Simulation summary

compound; symmetry; case; theory; calculated band gap [eV]
AuCuKRbCl2Br4; I-4m2, #119; -; TASK; 0.58
AlAg2Y; Fm-3m, #225; -; LDA; 0.00
Sn2RuLa6 (10-10) surface; P-62m, #189; film thickness 7.3 Å; PBEsol; 0.00
RhCu5; C2/m; -; HSE06; 0.00
RhIr2Cr (100) surface; I-4m2, #119; film thickness 7.5 Å; LDA; 0.00
W2NbS4Te2; Cm, #8; atomically thin sheet, N = 2 layers; HSEsol; 0.00
In2Rh (111) surface; Fm-3m, #225; film thickness 7.2 Å; LDA+SOC; 0.00
Ag3Al; C2/c; -; HSEsol; 0.00